Simulation summary

Formula; Space group; System; Theory; Remark; Result
cubic cadmium selenide (CdSe); F-43m; (100) slab, 18.4 Å slab, relaxed in the 1×1 cell, cut between atomic planes 1.53 Å apart, with Se outermost on one side and Cd on the other, on the side cut with Se outermost, for the outermost Se atom; r2SCAN; may depend on the slab's thickness; "atomic displacement along the outward surface normal from the bulk-truncated position 0.01 Å; in-plane shift Δr∥ from the bulk lattice site 0.00 Å; net Bader charge -0.42 e; minimum Se-Cd distance 2.627 Å; atomic magnetic moment 0.48 Bohr magnetons"
Ni5Al3; Cmmm; randomly placed Al vacancies, 6.2 per 100 lattice sites, or 17% of the Al sites, begun with parallel moments; PBEsol; -; DOS at EF 0.39 states/(eV atom)
wurtzite AlN(0001) thin-film capacitor with its top and bottom W(110) electrodes shorted together; -; 8 cation planes thick, bcc W strained to fit the film, abrupt single-domain model, polarized from bottom to top, with one N vacancy in the layer of cation plane 2 from the bottom, one per 42 Å², neutral cell; PBEsol with a finer k-mesh on r²SCAN+rVV10 geometries; not checked against measurements; energy of vacancy formation (uncorrected, N2 reservoir at 0 K) 4.65 eV
C-doped Pca2₁ HfO2 with C substituting on 1.56% of the anion sublattice and compensating O vacancies on 1.56% of O sites; -; stress-free, Hf32CO62 cell, uniform polarization reversal with oxygen crossing the cation planes, through Pbcm; HSE06 on r²SCAN+rVV10 geometries; -; theoretical Eg (at the transition state) 2.71 eV
gaseous PH2(NiPr2); -; name: (diisopropylamino)phosphine; binary-encounter-Bethe (BEB) theory on G0W0 levels//ωB97X-D3(BJ); not checked against measurements; "electron-impact total ionization cross section (TICS) at 10 eV 0.370 Å²; electron-impact total ionization cross section (TICS) at 12 eV 1.14 Å²; electron-impact total ionization cross section (TICS) at 15 eV 3.59 Å²; electron-impact total ionization cross section (TICS) at 20 eV 9.20 Å²; electron-impact total ionization cross section (TICS) at 30 eV 17.3 Å²; electron-impact total ionization cross section (TICS) at 50 eV 23.5 Å²"
(101) face of α-cristobalite (SiO2) bearing 4.9 single silanols (≡Si–OH) per square nanometre; -; "reaction O-SiH(NMe2)2* + OH → O-SiH(NMe2)(OH)* + NMe2 (ligand's substitution by a radical; following O-H* + SiH(NMe2)3 → O-SiH(NMe2)2* + HNMe2; the grafted Si is bonded to one O of the surface), 1.63 nm² cell"; transition-state theory on RPBE//r²SCAN+rVV10; "not checked against measurements; a higher saddle may lie on the way; an electron probably moves, or a bond changes, on adsorption; the surface has already gained unpaired spins"; "base-10 logarithm of the forward reaction rate constant (s⁻¹) from the adsorbed complex at 100 °C 10.2; base-10 logarithm of the forward reaction rate constant (s⁻¹) from the adsorbed complex at 200 °C 10.8; base-10 logarithm of the forward reaction rate constant (s⁻¹) from the adsorbed complex at 300 °C 11.2; base-10 logarithm of the forward reaction rate constant (s⁻¹) from the adsorbed complex at 400 °C 11.5"
reaction Pt(CH3)2(CO)2(g) + 7/2 O2(g) → Pt(s) + 2 CO2(g) + 2 CO(g) + 3 H2O(g); -; -; optB88-vdW//rev-vdW-DF2; this method missed its lab check, putting depositions too far uphill; "electronic reaction energy ΔEr -13.76 eV; reaction free energy at 200 °C with each gas at 1 bar -15.14 eV; reaction free energy at 300 °C with each gas at 1 bar -15.44 eV; reaction free energy at 400 °C with each gas at 1 bar -15.73 eV"
N2H4 adsorbed on Mo(110) precovered with 1.1 PhMe per nm²; -; 1.75 nm² cell; optB88-vdW//rev-vdW-DF2; "the same calculation in rev-vdW-DF2 missed its lab check on clean surfaces; the clean surface's cell may differ in width"; adsorption energy difference from the bare surface (positive if weaker) 0.20 eV
a shorted capacitor of tetragonal (P4mm) PbZr0.5Ti0.5O3 (001) between Co-ended CoAl(001) electrodes; -; 16 cation planes thick, ending in (Zr,Ti)O2 below and PbO above, ordered alloy, CsCl-type CoAl strained to fit the film, abrupt single-domain model, polarized toward the top interface, planes counted from the interface that the polarization points away from; r²SCAN+rVV10; not checked against measurements; "Fermi-level density of states of cation layer 1 0.063 per eV per cation; Fermi-level density of states of cation layer 2 0.0080 per eV per cation; Fermi-level density of states of cation layer 3 0.0027 per eV per cation; Fermi-level density of states of cation layer 4 0.00019 per eV per cation; Fermi-level density of states of cation layer 5 7.1e-05 per eV per cation; Fermi-level density of states of cation layer 6 5.6e-06 per eV per cation"
O-deficient site (V_O) with added S close to the a-HfO2/a-InGaZnO4 interface; -; 0.0 Å into the amorphous HfO2 from interface 1; HSE06; one site in one model; "net spin magnetic moment in charge state +2 0.00 Bohr magnetons; nearest-neighbor distance of the S atom, to O, charge state +2 1.658 Å; q_IAO(S), charge state +2 0.05 e"
amorphous In-Zn oxide (In:Zn = 1:2); -; "Zn atom (neighbours O at 1.91, 1.96, 2.01 and 2.01 Å; nearest metal In at 2.86 Å; 2.46 Å from the defect) at interstitial H (charge +1; as a hydroxyl; nearest metals Zn at 2.4 Å, Zn at 2.5 Å, Zn at 2.6 Å, In at 2.7 Å and Zn at 3.0 Å)"; HSE06 ΔSCF on r²SCAN geometries; "not checked against measurements; a learned potential made the glass; without the cell's charged background, about 0.2 eV higher per unit of positive charge"; EB(Zn 2p) − ⟨EB(Zn 2p, defect-free film)⟩ 0.11 eV
bilayer of a-Al2O3 on top of a-InGaZnO4; -; "O atom (bonded to 2 Ga at 1.83 to 1.87 Å and 1 Zn at 2.04 Å; 2.1 Å from the defect's centre; 2.2 Å into the amorphous InGaZnO4 from the interface) at an O vacancy (charge +2; 3.9 Å into the amorphous InGaZnO4 from the interface) in a stack"; HSE06 ΔSCF; "atoms' shifts narrowly missed their lab check; one small model of the interface; includes a wider rearrangement of the stack; an unsure alignment"; defect-induced shift in the O 1s binding energy of the same atom 0.94 eV
AlH(CH3)F adsorbed on the Al/Ru-terminated RuAl(110) surface; -; -; optB88-vdW//rev-vdW-DF2; "the same calculation in rev-vdW-DF2 missed its lab check on binding energies; some starts fell apart, so it may be short-lived"; "harmonic Gibbs free energy of adsorption at 10 Pa and 200 °C -1.40 eV; harmonic Gibbs free energy of adsorption at 10 Pa and 300 °C -1.14 eV; harmonic Gibbs free energy of adsorption at 10 Pa and 400 °C -0.88 eV"
monoclinic HfO2; P21/c; Lu on Hf's site next to S on O's site, charge +3, at a 3-fold site of O, C1 symmetry, atom: the defect's S, with 2 O, 3 Hf and 1 Lu as neighbours; r2SCAN; -; "highest single-atom vibrational wavenumber with all other atoms frozen 597 cm⁻¹; second-highest vibrational wavenumber from the single-atom partial Hessian (all other atoms frozen) 512 cm⁻¹; Einstein wavenumber along the softest principal axis (all other atoms fixed) 430 cm⁻¹"
O vacancy with 2 La substituting for 2 neighboring Hf near the a-HfO2/a-SiO2 interface; -; 1.2 Å into the amorphous HfO2 from interface 1; HISS; "one site in one model; the glass itself may hold the carrier; the same calculation in HSE06 missed its lab check"; (-1/-2) charge transition level above the a-HfO2 VBM 6.20 eV
gaseous Ni(CO)2(py); -; name: dicarbonyl(pyridine)nickel; binary-encounter-Bethe (BEB) theory on G0W0 levels//ωB97X-D3(BJ); not checked against measurements; "electron-impact total ionization cross section (TICS) at 8 eV 0.298 Å²; electron-impact total ionization cross section (TICS) at 10 eV 1.02 Å²; electron-impact total ionization cross section (TICS) at 12 eV 1.93 Å²; electron-impact total ionization cross section (TICS) at 15 eV 3.73 Å²; electron-impact total ionization cross section (TICS) at 20 eV 8.18 Å²; electron-impact total ionization cross section (TICS) at 30 eV 15.2 Å²"
interstitial H near the interface of HfO2 on Si(001); -; 0.1 Å into the amorphous HfO2 from interface 2, the lower (001) face of Si against HfO2, bonded to 1 O at charge +1, bonded to 1 H at charge -1; HSE06; "one site in one model; shallow levels aren't counted; the defect moves or rebonds away from this site; its depth differs with its charge"; "thermodynamically stable charge state with the Fermi level at the Si valence band maximum 1 e; charge state of lowest formation energy at the Si conduction band minimum -1 e"
(001)-oriented anatase TiO2/HfO2 superlattice; -; 5 and 1 cation planes in turn, stress-free, space group C2; r²SCAN+rVV10; not checked against measurements; "normalized projection of the VBM onto O atoms 0.97; proportion of the conduction band edge derived from titanium states 0.98"
substitutional C on an O site with added H near the amorphous HfO2/amorphous In3GaZn2O8 interface; -; 2.5 Å into the amorphous In3GaZn2O8 from interface 1; HSE06; "one site in one model; includes a wider rearrangement of the stack; its depth differs with its charge; the passivant doesn't stay bonded at the defect; not checked against measurements"; "E_bind (> 0 if bound) relative to interstitial H 6.3 Å into amorphous In3GaZn2O8, EF at VBM (a-In3GaZn2O8) -1.19 eV; binding energy of H relative to interstitial H at 6.3 Å into the amorphous In3GaZn2O8, positive for bound, EF at the a-In3GaZn2O8 midgap -1.19 eV; H binding energy relative to interstitial H 6.3 Å into a-In3GaZn2O8, positive if bound, EF at the CBM of a-In3GaZn2O8 -0.94 eV"
near-interfacial O vacancy in the Al2O3/InP(001) heterostructure (In-terminated substrate); -; 0.1 Å into the amorphous Al2O3 from interface 1, the upper cation-terminated (001) face of InP against Al2O3, total charge 0, reaction: the O vacancy + H2 → 2 H on its cations; HSE06; "one path at one site in one model; not checked against measurements"; forward barrier height 0.98 eV
combined attack of H3PO4 and H3O⁺ on a Si(OSiH3)3-OH cluster representing SiO2 with Si–O bond rupture in aqueous medium; -; 3 further explicit waters, etchant at 1 mol/L, its parts already together, associative path; LC-ωPBE-D3(BJ)/SMD//B3LYP-D4; this method missed its lab check; "complexation free energy at 25 °C (reactant complex minus separated reactants) 29.2 kJ mol⁻¹; G(TS1) − G(separated reactants) for Si–O bond formation with H transfer at 25 °C 62.4 kJ mol⁻¹; relative Gibbs energy of the intermediate adduct (25 °C, separated reactants taken as zero) 61.2 kJ mol⁻¹; ΔG of the product complex vs. separated reactants (25 °C) 13.4 kJ mol⁻¹"
amorphous In-Ga-Zn oxide (In:Ga:Zn = 2:1:2); -; "Zn atom (bonded to 4 O; 3.02 Å from the defect) at interstitial H (charge -1; as H on metal; nearest metals Ga at 1.7 Å, In at 1.8 Å, Zn at 3.0 Å, In at 3.0 Å and Zn at 3.1 Å)"; r2SCAN; "not checked against measurements; a learned potential made the glass; usually not the lowest form at this charge; includes a lasting rearrangement of the glass; without the cell's charged background, about 0.2 eV higher per unit of positive charge; with the core hole its sign may differ"; "initial-state zinc 1s core-electron binding energy minus its mean value in the film without defects -0.14 eV; ΔEB(Zn 1s, initial state) with respect to the same site in the defect-free cell 0.00 eV"
AlH(CH3)2 adsorbed on Al-terminated Al3Ti(110) precovered with 15.0 F per nm²; -; 1.4 nm² cell; r²SCAN+rVV10//rev-vdW-DF2; "the same calculation in rev-vdW-DF2 missed its lab check on clean surfaces; the surface itself rearranges; an adsorbed state may be short-lived; the layer has a lower arrangement that the search missed; may include a further rebuilding of the surface"; chemisorption or physisorption energy (negative if bound) -1.14 eV
a-ZnSnO3; -; reaction Zn-O + NH3 → Zn-NH2 + H-O of one molecule with one Zn-O bond, at one 2.09 Å bond picked as typical, with the attacked Zn bonded to 4 O, and the leaving O to 2 Sn and 1 Zn at angles of 95° and 140° to the bond, in the product; r²SCAN+rVV10; "a learned potential made the glass; other bonds change too"; "Zn(attacked)–O(leaving) distance 3.17 Å; d(Zn–N) between the attacked atom and the N from the molecule 1.98 Å; d(N_molecule–H_transferred) 2.88 Å; distance between the leaving-group oxygen and the transferring hydrogen 1.00 Å"
luzonite-type Ga0.75Al0.25As; -; Pd_Ga defect, an ordered alloy; r2SCAN; the spin is unsure; "unpaired electron number in the q = +1 state 2; unpaired electron number in the q = -2 state 1; local magnetic moment on the Pd atom in charge state +1, within its PAW sphere 0.48 Bohr magnetons"
reaction RuF* → Ru* + F* on Ru/Si-terminated CsCl-type RuSi(110) precovered with 4.1 F per nm²; -; 0.97 nm² cell; r²SCAN+rVV10//rev-vdW-DF2; "the same calculation in rev-vdW-DF2 missed its lab check on clean surfaces' barriers; the surface itself rearranges"; "barrier height from the adsorbed reactant to the transition state 1.03 eV; reverse activation barrier from the separately adsorbed products 0.63 eV; coverage-induced shift of the transition-state energy from its clean-surface value, both relative to the gas phase 0.01 eV"
MgAl2O4 spinel; Fd-3m; vanadium (V, which isn't a vacancy) on Mg's site; HSE06; "a charge may not be stable; this method missed its lab check"; lowest stable net charge -1 e
Ce-doped polar orthorhombic ZrO2 (Pca2₁) with Ce on 12.5% of cation sites; -; (001) film at 0% biaxial strain, one quasi-random Zr28Ce4O64 cell, uniform polarization reversal with the polar and spacer layers swapping roles; HSE06 on r²SCAN+rVV10 geometries; -; theoretical Eg (at the transition state) 4.03 eV
trigonal ditungsten carbide (W2C); P-31m; F bound to the W vacancy, F next to 3 W and 1 C; r2SCAN; -; "lowest of the three local vibrational mode energies of F (host atoms fixed) 29 meV; energy quantum of the second-highest of the three localised fluorine vibrations with the host held fixed 35 meV; energy of the highest of the three local vibrational modes of F in a frozen host lattice 58 meV"
amorphous oxide with a metal composition of In:Ga:Zn = 4:1:1; -; "Ga atom (with a share of the trapped electrons; neighbours O at 1.86, 1.91 and 1.96 Å; nearest metal In at 2.78 Å; 4.8 Å from the defect) at an O vacancy holding one H (charge -1; as H on metal; the missing O was bonded to 3 In; nearest metals In at 2.0 Å, In at 2.1 Å, In at 2.3 Å, In at 3.1 Å and In at 3.3 Å)"; r2SCAN; "such values missed their lab check; a learned potential made the glass; metals trap two of the electrons, and in HSE06 such forms are almost never as stable as charge +1; includes a lasting rearrangement of the glass"; "NQCC C_Q for Ga-71 16.4 MHz; ηQ 0.61"
bare tetragonal SrTiO3(001), TiO2-ended; -; recoil ejection of O from the surface, kick along the outward normal to the O atom, which has 2 O-Sr and 2 O-Ti bonds to the surface and is outermost, 1.21 nm² cell at 0 K, one trajectory after a recoil of 10.23 eV; r²SCAN molecular dynamics; -; "net upward shift of the oxygen atom 54.08 fs into the trajectory 3.57 Å; net upward shift of the oxygen atom 69.53 fs into the trajectory 4.04 Å"
amorphous oxide with a metal composition of In:Ga:Zn = 2:1:3; -; "Zn atom (bonded to 4 O; 3.55 Å from the defect) at an O vacancy holding one H (charge +1; as H on metal; the missing O was bonded to 3 In; nearest metals In at 2.1 Å, In at 2.2 Å, In at 2.6 Å, Ga at 2.7 Å and Ga at 3.2 Å)"; r2SCAN; "not checked against measurements; a learned potential made the glass; without the cell's charged background, about 0.2 eV higher per unit of positive charge; with the core hole its sign may differ"; "initial-state zinc 1s core-electron binding energy minus its mean value in the film without defects 0.31 eV; ΔEB(Zn 1s, initial state) with respect to the same site in the defect-free cell 0.11 eV"